Simulation summary

A two-dimensional (2D) nanosheet of PtS2 was studied in DFT-PBEsol, where its length of lattice vector a equals 3.534 Å, its mean nearest-neighbor separation equals 2.378 Å, its z_max − z_min of the atomic positions equals 2.442 Å, its min. Pt–1NN distance equals 2.378 Å and its longest Pt–neighbour distance in the first coordination sphere equals 2.378 Å.
ordered PbS0.75Te0.25 (space group No. 1) was studied in DFT-PBE, where its average volume per atom equals 29.0 Å³/atom.
Within DFT-PBE, CuGeAlAs2 (space group No. 47) is found to have a heat of formation of 0.22 eV per atom.
IrNi3GeSi3 (space group No. 6) was studied in SevenNet-l3i5 (machine-learned potential), where its incompressibility equals 169 GPa.
Within DFT-PBE, La4Ni3B6 (space group No. 166) is found to have a largest single-site spin moment (m_max) of 0.000 Bohr magnetons.
SrAl2HfO6 (space group No. 123) was studied in DFT (LDA), where its directional harmonic mean hole mass ⟨1/mh*⟩⁻¹ equals 0.800 mₑ.
Ni2CrP2O9 (space group No. 45) was studied in DFT (r2SCAN), where its magnetic moment per atom equals 0.00 μB/atom.
Within DFT (r2SCAN), ordered PbTi0.5Zr0.5O3 (space group No. 123) is found to have a directional harmonic mean hole mass ⟨1/mh*⟩⁻¹ of 0.473 mₑ.
Hf2N2O (space group No. 11) was studied in WC (remark: doubtful: it includes the strain energy of another functional's geometry), where its relative total energy (C2/c phase taken as zero) equals 18.62 meV/atom.
D022 NbAl3 (space group I4/mmm) was studied in DFT-PBE (remark: without LO-TO splitting), where its top zone-centre optical mode equals 349 cm-1.
ordered AlSe0.25S0.75 (space group No. 156) was studied in PBEsol+D3(BJ), where its calculated minimum direct energy gap equals 2.278 eV.
TiCu (space group No. 187) (at 1.5 GPa) was studied in WC, where its calculated bandgap energy equals 0.00 eV.
Ba2ZrPbO6 (space group No. 123) was studied in rSCAN (remark: doubtful: it includes the strain energy of another functional's geometry), where its heat of formation equals -2.80 eV per atom.
YSi2TaO8 (space group I-4m2) (-2% uniaxial strain along [100]) was studied in DFT-PBEsol, where its calculated minimum direct energy gap equals 3.513 eV.
ScGaAl6N8 (space group C2/m) was studied in PET-OMat-S (machine-learned potential), where its average volume per atom equals 9.0 Å³/atom.
WMoS3Se (space group P3m1) (-1.5% biaxial strain in the (0001) plane) was studied in GFN1-xTB (tight binding) (remark: doubtful: it relaxed to a cell whose proportions differ from the given one's by over 8%), where its average volume per atom equals 17.3 Å³/atom.